DFT results

- boundary diffusion of O in fcc Cu along the Σ11 (113)[1-10] symmetric tilt boundary: r2SCAN meta-GGA (remark: this method missed its lab check) segregation energy from its most stable site in bulk Cu (negative if bound) -0.69 eV